Mg substituting for one Si atom at a depth of 5.6 Å in Si-terminated ZrSi$_2$(021) (lattice constants c < a < b) was studied in rev-vdW-DF2, where its signed vertical distance of Mg above the clean slab's top atoms equals -5.82 Å, its Mg displacement from the ideal lattice site equals 0.63 Å, its Mg–Si nearest-neighbour distance equals 2.67 Å, its Mg–Zr nearest-neighbour distance equals 2.76 Å, its Bader effective charge of Mg equals 1.35 e and its largest host-lattice atomic displacement u$_{max}$ equals 0.29 Å. Mg-for-Si substitution at one site 0.3 Å below the Si-terminated C49-TiSi$_2$(021) surface (b the longest axis and a the shortest) was studied in rev-vdW-DF2 (remark: the real surface would probably be partly covered by its own adatoms), where its signed vertical distance of Mg above the clean slab's top atoms equals 0.15 Å, its Mg displacement from the ideal lattice site equals 0.51 Å, its Mg–Si nearest-neighbour distance equals 2.82 Å, its Mg–Ti nearest-neighbour distance equals 2.91 Å, its Bader effective charge of Mg equals 1.18 e and its largest host-lattice atomic displacement u$_{max}$ equals 0.15 Å. a single Mg-for-Ti substitution 1.1 Å under the mixed Si–Ti termination of Ti$_5$Si$_3$(0001) was studied in rev-vdW-DF2, where its signed vertical distance of Mg above the clean slab's top atoms equals -0.99 Å, its Mg displacement from the ideal lattice site equals 0.14 Å, its Mg–Si nearest-neighbour distance equals 2.61 Å, its Mg–Ti nearest-neighbour distance equals 2.83 Å, its Bader effective charge of Mg equals 1.48 e and its largest host-lattice atomic displacement u$_{max}$ equals 0.11 Å.